Calculated properties

Crystal; Space group; Case; Theory; Remark; Energy of substitution [eV]
ZrMn2Pd9; P4/mmm, tetragonal; Pd-site Ag (site 4 of 4), site fraction 1/18; BEEF-vdW; doubtful: it includes the strain energy of another functional's geometry; 0.49
A15 V3Sn; Pm-3n, cubic; vanadium-site Ir, site fraction 1/24; r2SCAN+SOC; doubtful: it includes the strain energy of another functional's geometry; -1.20
ScHf2Zr4Ti; P4/mmm, tetragonal; Ti-site vanadium, site fraction 1/4; DFT (PBEsol); -; 0.74
indium disilicate; Fd-3m, cubic; O-site Ge (4-fold site), site fraction 1/28; r2SCAN+D3(BJ); -; 9.49
hexagonal perovskite barium nickelate; -; Ba-site Na, site fraction 1/6; hybrid DFT (HSE06); doubtful: it includes the strain energy of another functional's geometry; 6.17
Cd2Hg2Se3Te; P3m1, trigonal; Se-site Sb (next to 1 Cd and 3 Hg), site fraction 1/12; hybrid DFT (HSE06); -; 1.70
AgInGa5; P4/mmm, tetragonal; Ag-site Pd, site fraction 1/8; BEEF-vdW; doubtful: it includes the strain energy of another functional's geometry; -1.03
CsHF; C2/m, monoclinic; F-site Cl, site fraction 1/8; DFT (PBEsol); -; 1.51
Ti3AgS6; P-31c, trigonal; S-site Br, site fraction 1/24; hybrid DFT (HSE06); doubtful: the cell isn't fully relaxed; 0.28
6R-tantalum(IV) sulfide; -; S-site Sb (site 1 of 4), site fraction 1/16; rVV10; doubtful: the cells may differ in a second way, such as a distortion that only some of them made, so their differences needn't come from the stated change; 2.20
Y3Zn4Al7; C2/m; Ga substituting for Zn (9-fold site), 1 in 12; DFT (r2SCAN); -; -0.14
Ag6Zn6Sn; C2/m; Ga substituting for Zn (site 1 of 2), 1 in 12; DFT (r2SCAN); -; 0.00
Li3MgAl4; P-4m2, tetragonal; Li-site Ag (14-fold site), site fraction 1/12; PET-OMat-S (machine-learned potential); -; -0.12
Nb2W2S5Se3; P1, triclinic; Se-site Sb (site 3 of 3), site fraction 1/6; PET-OMAD-S (machine-learned potential); doubtful: it includes the strain energy of another functional's geometry; 1.56
Cu3Au-type Pd3Sn; -; Sn-site Ti, site fraction 1/8; PET-OMat-S (machine-learned potential); -; -0.47
YHfGe; P4/nmm, tetragonal; Hf-site Sc, site fraction 1/8; SevenNet-0 (machine-learned potential); -; -0.19